Ti(CH3CH(CH2)CH3)Cl3 adsorbed on Al-terminated Al3Ti(110) by rev-vdW-DF2 -> shortest bond from adsorbate Ti to surface Ti 2.74 Å, minimum bond length from adsorbed-species titanium to surface aluminum 2.77 Å, minimum bond length from adsorbed-species carbon to surface aluminum 2.15 Å, minimum bond length from adsorbed-species chlorine to surface aluminum 2.33 Å, Ti–C bond length in the adsorbate 2.42 Å, Ti–H bond length in the adsorbate 2.14 Å